Calculated properties

RaMn3O6 in Cmcm
functional: r²SCAN
maximum magnetic moment on an individual atom: 3.18 μB
saturation magnetisation μ_0M_s: 0.00 T
energetic preference for ferromagnetism over the lowest-lying alternative ordering: -64 meV per magnetic atom

NbV2O6 in P-31m
functional: r²SCAN
maximum magnetic moment on an individual atom: 1.12 μB
saturation magnetisation μ_0M_s: 0.38 T
magnitude of the spin polarisation of the Fermi-level density of states: 100 %
energetic preference for ferromagnetism over the lowest-lying alternative ordering: 14 meV per magnetic atom